Calculated properties

Co2PtCuO4 (P2/c), 2:2 superlattice by SCAN -> density of states within about 0.4 eV of the Fermi level 0.227 states/eV per atom
CoNb3 (Pm-3n) by WC -> density of states within about 0.4 eV of the Fermi level 1.041 states/eV per atom
D019 Ir3W by mTASK -> density of states within about 0.4 eV of the Fermi level 0.516 states/eV per atom
GaTi2N MAX phase by DFT (PBEsol) -> density of states within about 0.4 eV of the Fermi level 0.428 states/eV per atom